First-principles data

At the DFT-HSE06 level, Pt2Cu (C2/c) (on the lattice of Al2Cu) shows a DOS near E_F (about ±0.2 eV) of 0.771 states/eV per atom.
At the HSE06+D3 level, monoclinic Se2S (C2) shows an atomic volume of 29.3 Å³ per atom.
According to DFT-r2SCAN, Mg2Hg2S3Se (P3m1) has a minimum optical phonon frequency ω_min at the Γ point (imaginary modes negative) of 21.66 cm-1.
According to vdW-DF3-opt1, monoclinic Ba2O5I (C2) (same cell size and shape as Sr2O5I) has a DOS near E_F (about ±0.2 eV) of 0.417 states/eV per atom.